Simulation summary

At the DFT (r2SCAN) level, cubic Ti₃PbN [Pm-3m] shows an enthalpy of formation of -0.8 eV per atom.
At the r²SCAN+rVV10 level, monoclinic Cu₃In₂Sb₄ [C2/m] shows an enthalpy of formation of 0.0 eV per atom.